Computed values

N_O with added H near the a-HfO2/a-In3GaZn2O8 interface, a-In3GaZn2O8 side of interface 1, d = 0.5 Å by TASK (remark: one site in one model; shallow levels aren't counted; the passivant doesn't stay bonded at the defect; includes a wider rearrangement of the stack; a more oxidized form may be more stable) → stable defect charge at E_F − E_V = 0, with E_V that of a-In3GaZn2O8 6 e, stable charge state at the CBM of amorphous In3GaZn2O8 0.00 e